Formula & Symmetry & Case & Method & Remark & Result \\
\hline
orthorhombic HfO2 & Pca21, orthorhombic & pair made of Sc at the Hf position and Mg at the Hf position, charge 0, spin 1/2, about C1 symmetry, nucleus: O with 3 Hf at 2.05 to 2.26 Å, 2.48 Å from the atom with the most spin & r2SCAN on HSE06 geometries & a lower, rearranged state exists; the electron may be partly the host's own; in a test radical the isotropic part was over 25% off the all-electron value & isotropic ¹⁷O hyperfine coupling a -30.6 MHz; axial ¹⁷O hyperfine coupling b (A∥ = a + 2b) -26.1 MHz \\
monoclinic ZrO2 & P21/c & Si on Zr's site next to interstitial O, charge +1, spin 1/2, about C1 symmetry, nucleus: O with 1 O at 1.32 Å and 2 Zr at 2.24 to 2.55 Å, 1.32 Å from the atom with the most spin & HSE06 & - & isotropic ¹⁷O hyperfine coupling a -29.2 MHz; axial ¹⁷O hyperfine coupling b (A∥ = a + 2b) -63.5 MHz; quadrupole coupling eQVzz/h of ¹⁷O -15.0 MHz; field-gradient asymmetry η 0.81; net spin on the atom (in its Voronoi cell) 0.352 electrons; net s spin on the atom (in its PAW sphere) 0.006 electrons \\
theta-Al2O3 & C2/m, monoclinic & pair made of an Al vacancy defect and Mg at the Al position, charge -1, spin 3/2, on the Al site with 4 O at a mean 1.77 Å and the Al site with 6 O at a mean 1.93 Å, about Cs symmetry, nucleus: O with 3 Al at 1.92 to 1.94 Å, 1 Mg at 2.13 Å and 1 O at 2.17 Å, 3.4 Å from the atom with the most spin & PBEsol on HSE06 geometries & the ground state is unsure & isotropic ¹⁷O hyperfine coupling a -7.51 MHz; axial ¹⁷O hyperfine coupling b (A∥ = a + 2b) -22.0 MHz; quadrupole coupling eQVzz/h of ¹⁷O -5.32 MHz; net spin on the atom (in its Voronoi cell) 0.408 electrons \\